DFT results

compound; space group; functional; electrons per atom (filled shells, Ag 4d); band centre from the Fermi level (filled shells, Ag 4d) [eV]; electrons per atom (filled shells, Cl 3p); band centre from the Fermi level (filled shells, Cl 3p) [eV]
sodium silver chloride NaAg3Cl6; #65; r2SCAN+rVV10; 9.6; -3.23; 5.5; -2.91